InGaNAs in No. 156, V(N)⁰, 36-atom cell, from the pure elements | SevenNet-0 (machine-learned potential) | formation energy 0.30 eV
CuSnO2 in No. 99, freestanding sheet, 2 layers | PBE+D3(BJ) | mean distance to the nearest neighbour 2.025 Å | height between the outermost atoms 5.924 Å
SrAgCuSi(11-20) in No. 160, 6.3 Å film | DFT-LDA | work function 2.79 eV
α-nickel monosulfide in No. 194 | WC | density of states within about 0.4 eV of the Fermi level 0.722 states/eV per atom
RhPtO4 in No. 47 | DFT (PBE) | density of states within about 0.4 eV of the Fermi level 0.578 states/eV per atom
TaNb2P3 in No. 5 | DFT (PBE) | formation energy -1.02 eV per atom
BaCa3Ti4O12 in Im-3m | DFT (PBE) | mean electron effective mass 0.57 electron masses
delta′-LiAl3(311), 12.1 Å film | DFT (PBE) | surface energy 0.95 J/m²
Cd5ZnSSe5 in No. 156, Zn(Se)⁰ (site 2 of 5), 36-atom cell | DFT (PBE) (remark: doubtful: the moment doesn't fit the electron count, so bands are partly filled on this k-mesh) | calculated widest gap near the Fermi level 0.418 eV | calculated gap between filled and empty levels 0.000 eV
GeIn2Te4 in No. 160 | rev-vdW-DF2 | density of states within about 0.2 eV of the Fermi level 0.258 states/eV per atom
GaAlB2N4(11-20) in No. 156, 5.7 Å film | PBE0@PBE | calculated band gap 4.05 eV
BiSbO2Br2 in No. 74 | PBE+D3(BJ) | formation energy -1.27 eV per atom
HfTi2 in No. 164, Ti(Hf)⁰, 24-atom cell, Ti-rich | DFT (PBE) (remark: doubtful: it includes the strain energy of another functional's geometry) | formation energy -0.06 eV
Hf4CN3 in No. 221, V(C)⁰, 32-atom cell | DFT (PBE) | density of states within about 0.4 eV of the Fermi level 0.320 states/eV per atom
FeSb2 in Pnnm, (001) surface, 5.0 Å film | DFT (PBE) | mean distance to the nearest neighbour 2.447 Å | distance between the film's outermost nuclei 3.096 Å | shortest distance between two atoms 2.316 Å
BNbO4 in No. 141, V(Nb)⁰, 36-atom cell | DFT (PBE) | net spin moment of the cell 5.001 μB | largest spin moment on one atom 0.521 μB